{"compound": "GaAl3P3As", "space_group": "P3m1", "system": "(11-20) surface plane, 5.8 Å film", "method": "HISS", "theoretical lowest direct band-gap energy E_dir [eV]": 2.195}
{"compound": "TlAsTe2", "space_group": "R3m", "system": "neutral Cu interstitial, 28-atom cell, from the pure elements", "method": "SevenNet-l3i5 (machine-learned potential)", "E_f [eV]": 0.04}
{"compound": "SnGeO4", "space_group": "Pmmm", "system": "(100) surface plane, 7.6 Å film", "method": "HSE06 hybrid DFT", "mean nearest-neighbour (NN) spacing [Å]": 1.876, "z_max − z_min of the slab's atomic positions [Å]": 6.498, "min. internuclear distance [Å]": 1.766}
{"compound": "Sr5Ca2", "space_group": "C2/m", "system": "O_{i}^× center, 28-atom cell, Ca-rich", "method": "HSE06 hybrid DFT", "remark": "doubtful: it includes the strain energy of another functional's geometry", "E_f [eV]": -5.24}